Computed values

DFT-HSE06 gives In4AlGaN6 (space group Pm) a calculated bandgap of 1.25 eV.
DFT-PBEsol gives TaNbV2C2 (space group P3m1) a volume of 12.2 Å³ per atom.